Computed values

Ba3Ag2Te4 (C2/m)
functional: r2SCAN+rVV10
stiffness matrix element C$_{11}$: 48.5 GPa
stiffness matrix element C$_{12}$: 27.0 GPa
stiffness matrix element C$_{13}$: 27.0 GPa
stiffness matrix element C$_{22}$: 64.4 GPa
stiffness matrix element C$_{23}$: 15.8 GPa
stiffness matrix element C$_{33}$: 68.4 GPa

orthorhombic BaSi$_6$ON$_8$ (Imm2)
functional: DFT (r2SCAN)
stiffness matrix element C$_{11}$: 291 GPa
stiffness matrix element C$_{12}$: 132 GPa
stiffness matrix element C$_{13}$: 74.1 GPa
stiffness matrix element C$_{22}$: 409 GPa
stiffness matrix element C$_{23}$: 82.3 GPa
stiffness matrix element C$_{33}$: 362 GPa

Cs3Sn2(SO4)2Cl3 (C2/m)
functional: DFT (r2SCAN)
stiffness matrix element C$_{46}$: 2.0 GPa

cubic Y$_3$Ni$_6$Si$_2$ (Im$\bar{3}$m)
functional: DFT (r2SCAN)
stiffness matrix element C$_{11}$: 205 GPa
stiffness matrix element C$_{12}$: 91.0 GPa
stiffness matrix element C$_{44}$: 86.5 GPa

orthorhombic Y$_2$CuSi (Amm2)
functional: DFT (r2SCAN)
stiffness matrix element C$_{44}$: 46.4 GPa
stiffness matrix element C$_{55}$: 57.7 GPa
stiffness matrix element C$_{66}$: 64.9 GPa

monoclinic ZnTiNb$_2$O$_8$ (P2)
functional: DFT (r2SCAN)
stiffness matrix element C$_{46}$: -0.3 GPa

double perovskite Ca$_2$GaTaO$_6$
functional: DFT (r2SCAN)
stiffness matrix element C$_{11}$: 303 GPa
stiffness matrix element C$_{12}$: 124 GPa
stiffness matrix element C$_{13}$: 122 GPa
stiffness matrix element C$_{22}$: 311 GPa
stiffness matrix element C$_{23}$: 126 GPa
stiffness matrix element C$_{33}$: 305 GPa

tetragonal Ag$_2$InGaTe$_4$ (I$\bar{4}$2m)
functional: r2SCAN+rVV10
stiffness matrix element C$_{11}$: 58.4 GPa
stiffness matrix element C$_{12}$: 41.9 GPa
stiffness matrix element C$_{13}$: 40.8 GPa
stiffness matrix element C$_{33}$: 61.6 GPa
stiffness matrix element C$_{44}$: 19.6 GPa
stiffness matrix element C$_{66}$: 22.4 GPa

monoclinic Ba$_4$LaIr$_3$O$_{12}$ (C2/m)
functional: DFT (r2SCAN)
stiffness matrix element C$_{11}$: 160 GPa
stiffness matrix element C$_{12}$: 70.6 GPa
stiffness matrix element C$_{13}$: 95.1 GPa
stiffness matrix element C$_{22}$: 166 GPa
stiffness matrix element C$_{23}$: 87.0 GPa
stiffness matrix element C$_{33}$: 193 GPa

tetragonal Y$_5$Sc$_4$Pd$_4$ (I4/m)
functional: DFT (r2SCAN)
stiffness matrix element C$_{16}$: 3.0 GPa

monoclinic BaPdIn (C2/m)
functional: DFT (r2SCAN)
stiffness matrix element C$_{46}$: 4.8 GPa

trigonal La$_4$Ag$_3$Zn$_2$ (P$\bar{3}$m1)
functional: DFT (r2SCAN)
stiffness matrix element C$_{11}$: 90.1 GPa
stiffness matrix element C$_{12}$: 39.8 GPa
stiffness matrix element C$_{13}$: 40.3 GPa
stiffness matrix element C$_{33}$: 73.6 GPa
stiffness matrix element C$_{44}$: 11.5 GPa
stiffness matrix element C$_{14}$: -4.0 GPa

orthorhombic Au$_5$Zn$_3$ (Cmmm)
functional: DFT (r2SCAN)
stiffness matrix element C$_{11}$: 159 GPa
stiffness matrix element C$_{12}$: 137 GPa
stiffness matrix element C$_{13}$: 117 GPa
stiffness matrix element C$_{22}$: 167 GPa
stiffness matrix element C$_{23}$: 117 GPa
stiffness matrix element C$_{33}$: 169 GPa

triclinic SrAg$_2$CoF$_8$ (P1)
functional: r2SCAN+U
stiffness matrix element C$_{11}$: 78.1 GPa
stiffness matrix element C$_{12}$: 48.6 GPa
stiffness matrix element C$_{13}$: 51.6 GPa
stiffness matrix element C$_{22}$: 77.2 GPa
stiffness matrix element C$_{23}$: 48.6 GPa
stiffness matrix element C$_{33}$: 122 GPa

monoclinic NbV$_3$W (C2/m)
functional: DFT (r2SCAN)
stiffness matrix element C$_{11}$: 208 GPa
stiffness matrix element C$_{12}$: 150 GPa
stiffness matrix element C$_{13}$: 146 GPa
stiffness matrix element C$_{22}$: 212 GPa
stiffness matrix element C$_{23}$: 153 GPa
stiffness matrix element C$_{33}$: 198 GPa

tetragonal Rb$_4$Au$_2$O (I4/mmm)
functional: DFT (r2SCAN)
stiffness matrix element C$_{11}$: 31.2 GPa
stiffness matrix element C$_{12}$: 4.0 GPa
stiffness matrix element C$_{13}$: 7.1 GPa
stiffness matrix element C$_{33}$: 27.4 GPa
stiffness matrix element C$_{44}$: 3.2 GPa
stiffness matrix element C$_{66}$: 5.3 GPa

triclinic La$_2$(HPO$_3$)$_3$·2H$_2$O (P$\bar{1}$)
functional: DFT (r2SCAN)
stiffness matrix element C$_{11}$: 56.3 GPa
stiffness matrix element C$_{12}$: 31.1 GPa
stiffness matrix element C$_{13}$: 32.5 GPa
stiffness matrix element C$_{22}$: 72.6 GPa
stiffness matrix element C$_{23}$: 38.2 GPa
stiffness matrix element C$_{33}$: 84.4 GPa

orthorhombic bismuth titanate (Aea2)
functional: DFT (r2SCAN)
stiffness matrix element C$_{44}$: 15.5 GPa
stiffness matrix element C$_{55}$: 66.1 GPa
stiffness matrix element C$_{66}$: 49.9 GPa

monoclinic K$_2$(HF)$_4$(HF$_2$)F (P2$_1$/c)
functional: DFT (r2SCAN)
stiffness matrix element C$_{46}$: -0.2 GPa

monoclinic antimony phosphide (SbP) (C2/m)
functional: r2SCAN+rVV10
stiffness matrix element C$_{11}$: 57.9 GPa
stiffness matrix element C$_{12}$: -5.8 GPa
stiffness matrix element C$_{13}$: 14.5 GPa
stiffness matrix element C$_{22}$: 168 GPa
stiffness matrix element C$_{23}$: 5.8 GPa
stiffness matrix element C$_{33}$: 83.8 GPa

Rb2Ag4S3 (C2/m)
functional: DFT (r2SCAN)
stiffness matrix element C$_{44}$: 13.1 GPa
stiffness matrix element C$_{55}$: 14.4 GPa
stiffness matrix element C$_{66}$: 9.1 GPa
stiffness matrix element C$_{15}$: -0.6 GPa
stiffness matrix element C$_{25}$: 1.2 GPa
stiffness matrix element C$_{35}$: -0.8 GPa

Au5Al2 (C2/c)
functional: DFT (r2SCAN)
stiffness matrix element C$_{46}$: 3.3 GPa

monoclinic La$_2$InN$_3$ (C2/c)
functional: DFT (r2SCAN)
stiffness matrix element C$_{46}$: -9.5 GPa

tetragonal RuRh$_2$Ga$_3$ (P4/mmm)
functional: DFT (r2SCAN)
stiffness matrix element C$_{11}$: 343 GPa
stiffness matrix element C$_{12}$: 156 GPa
stiffness matrix element C$_{13}$: 150 GPa
stiffness matrix element C$_{33}$: 354 GPa
stiffness matrix element C$_{44}$: 93.6 GPa
stiffness matrix element C$_{66}$: 100 GPa